compound, symmetry, method, result
Tutton salt Tl2Mg(SeO4)2·6H2O, -, r2SCAN, V_zz at the Se nucleus -1.70 ×10²¹ V/m²; η of the EFG at Se 0.50
MgPd4Ag3, I4/mmm, r2SCAN, V_zz at the Mg nucleus -0.31 ×10²¹ V/m²; η of the EFG at Mg 0.00; Mg quadrupolar coupling constant C_Q (absolute value) 1.49 MHz; highest Mg NQR frequency 0.447 MHz; V_zz at the Pd nucleus -3.23 ×10²¹ V/m²; η of the EFG at Pd 0.59